Simulation summary

We ran r2SCAN+rVV10 on the reaction [C5H15NSi]* + HfCl4 → [C5H15NSi]·HfCl4 at a full inhibitor layer of (dimethylamino)trimethylsilane (bound by SiMe3(NMe2) → SiMe3(NMe2)*; 0.9 per nm²) on amorphous Al2O3 with 7.2 F per nm² (1.11 nm² cell) (remark: one patch of a glass that a learned potential made; the slab has a lower form) and found that its partial charge of the reacting Al atom at the transition state from Bader analysis is 2.60 e, its partial charge of the reacting N atom at the transition state from Bader analysis is -1.54 e and its partial charge of the reacting Hf atom at the transition state from Bader analysis is 2.40 e.